crystal; case; functional; remark; initial-state In 1s core-level shift (CLS) from the mean In binding energy in the defect-free film [eV]; initial-state In 1s core-level binding energy shift relative to the same atom in the defect-free structure [eV]
amorphous In-Zn-O with In:Zn = 1:1; "In atom (bonded to 6 O; to 5 O without the defect; 3.53 Å from the defect) at an O vacancy holding two H (charge 0; as two H on metals; the missing O was bonded to 4 In; nearest metals In at 2.1 Å, In at 2.1 Å, In at 2.3 Å, In at 2.5 Å and In at 3.5 Å)"; r2SCAN; "not checked against measurements; a learned potential made the glass; includes a lasting rearrangement of the glass; with the core hole its sign may differ"; 0.12; -0.12
amorphous InGaZnO₄ (a-InGaZnO₄); "In atom (bonded to 6 O; 3.07 Å from the defect) at interstitial H (charge -1; as H on metal; nearest metals Ga at 1.6 Å, In at 2.5 Å, In at 2.8 Å, In at 3.1 Å and Ga at 3.2 Å)"; r2SCAN; "not checked against measurements; a learned potential made the glass; usually not the lowest form at this charge; without the cell's charged background, about 0.2 eV higher per unit of positive charge; with the core hole its sign may differ"; 0.01; 0.07
amorphous multicomponent oxide with In, Ga and Zn cations in a mole ratio of 5:1:3; "In atom (bonded to 5 O; to 6 O without the defect; 2.83 Å from the defect) at interstitial H (charge -1; as a hydroxyl; nearest metals Zn at 2.7 Å, In at 2.8 Å, In at 2.8 Å, In at 2.8 Å and Zn at 2.9 Å)"; r2SCAN; "not checked against measurements; a learned potential made the glass; it may ionize in a larger cell; metals trap two of the electrons, and in HSE06 such forms are almost never as stable as charge +1; includes a lasting rearrangement of the glass; without the cell's charged background, about 0.2 eV higher per unit of positive charge; with the core hole its sign may differ"; 0.18; 0.08
amorphous multicomponent oxide with In, Ga and Zn cations in a mole ratio of 2:1:3; "In atom (neighbours O at 2.13, 2.13, 2.20, 2.20 and 2.58 Å; H at 1.88 Å; nearest metal In at 3.16 Å; 1.88 Å from the defect) at an O vacancy holding two H (charge 0; as two H on metals; the missing O was bonded to 1 In and 2 Zn; nearest metals Zn at 2.2 Å, In at 2.2 Å, Zn at 2.4 Å, In at 2.9 Å and Zn at 3.2 Å)"; r2SCAN; "not checked against measurements; a learned potential made the glass; with the core hole its sign may differ"; 0.26; 0.23